Calculated properties

| Formula | Symmetry | Case | Method | Remark | Result |
|---|---|---|---|---|---|
| 3C-CSi | - | N interstitial (Nᵢ) | r2SCAN with HSE06 band edges | a lower state may be missing; such peaks were too low in GaN | PL band maximum ħω_max for radiative capture of a VBM hole in charge state 0 0.84 eV |
| sinoite (N₂OSi₂) | - | Cr replacing Si (Cr_Si) | r2SCAN with HSE06 band edges | such peaks were too low in GaN; this method missed its lab check on levels | PL band maximum ħω_max for radiative capture of a VBM hole in charge state -1 2.63 eV |
| cubic diamond (C) | - | Cr interstitial (Crᵢ) | r2SCAN with HSE06 band edges | a lower state may be missing; such peaks were too low in GaN | PL band maximum ħω_max for radiative capture of a VBM hole in charge state -1 3.66 eV |
| HfO2 | Pca21 | Si on Hf's site | r2SCAN with HSE06 band edges | such peaks were too low in GaN | PL band maximum ħω_max for radiative capture of a VBM hole in charge state -1 2.70 eV |
| bixbyite In₂O₃ | - | Ba replacing In (Ba_In), lattice site of multiplicity 8 and Wyckoff letter a, bonded to 6 O, bond lengths averaging 2.18 Å | r2SCAN with HSE06 band edges + a polaron self-interaction correction | such peaks were too low in GaN; this method missed its lab check on levels | luminescence peak if a centre of charge 0 captures an electron radiatively 0.75 eV |
| polar orthorhombic O₂Zr | - | Mg interstitial (Mgᵢ) | r2SCAN with HSE06 band edges + a polaron self-interaction correction | the carriers may be the host's own; a lower state may be missing; a charge may not be stable; such peaks were too low in GaN | PL band maximum ħω_max for radiative capture of a VBM hole in charge state +1 3.47 eV |
| ferroelectric LiNbO₃ | - | Cr replacing Li (Cr_Li) | r2SCAN with HSE06 band edges | such peaks were too low in GaN; this method missed its lab check on levels | luminescence peak if a centre of charge +3 captures an electron radiatively 2.16 eV |
| ordered Hf₀.₅Zr₀.₅O₂ | Cmmm, No. 65 | Cr interstitial (Crᵢ) | r2SCAN with HSE06 band edges | a lower state may be missing; such peaks were too low in GaN | PL band maximum ħω_max for radiative capture of a VBM hole in charge state +2 2.52 eV |
| CN₄Si₂ | Aea2, No. 41 | In replacing Si (In_Si) | r2SCAN with HSE06 band edges + a polaron self-interaction correction | such peaks were too low in GaN; this method missed its lab check on levels | luminescence peak if a centre of charge 0 captures an electron radiatively 3.82 eV |
| B-Ta2O5 | C2/c | Ir on Ta's site | r2SCAN with HSE06 band edges | such peaks were too low in GaN | luminescence peak if a centre of charge 0 captures an electron radiatively 1.65 eV |
| alpha-N₄Si₃ | P31c, No. 159 | Ce replacing Si (Ce_Si), 6c site, 4-fold coordinated by nitrogen, average site–N distance 1.74 Å | r2SCAN with HSE06 band edges | such peaks were too low in GaN; not checked against measurements | luminescence peak if a centre of charge 0 captures an electron radiatively 1.97 eV |
| cubic CaF₂ | - | Zn interstitial (Znᵢ) | r2SCAN with HSE06 band edges | a lower state may be missing; such peaks were too low in GaN | PL band maximum ħω_max for radiative capture of a VBM hole in charge state 0 4.09 eV |
| tetragonal perovskite BaO₃Ti | - | In replacing Ba (In_Ba) | r2SCAN with HSE06 band edges | the perfect host is probably unstable at 0 K; such peaks were too low in GaN; this method missed its lab check on levels | PL band maximum ħω_max for radiative capture of a VBM hole in charge state 0 1.59 eV |
| AlN | - | Co replacing Al (Co_Al) | r2SCAN with HSE06 band edges | such peaks were too low in GaN; this method missed its lab check on levels | luminescence peak if a centre of charge 0 captures an electron radiatively 2.52 eV |
| ordered In₀.₁₂₅Al₀.₈₇₅N | Cm, No. 8 | Si replacing N (Si_N), ordered compound, not a random alloy, Wyckoff site 2a, 4 × Al at d_avg = 1.94 Å | r2SCAN with HSE06 band edges | such peaks were too low in GaN; this method missed its lab check on levels | PL band maximum ħω_max for radiative capture of a VBM hole in charge state -1 2.15 eV |
| cadmoselite (CdSe) | - | C replacing Se (C_Se) | r2SCAN+rVV10 with HSE06 band edges | such peaks were too low in GaN | luminescence peak if a centre of charge 0 captures an electron radiatively 0.47 eV |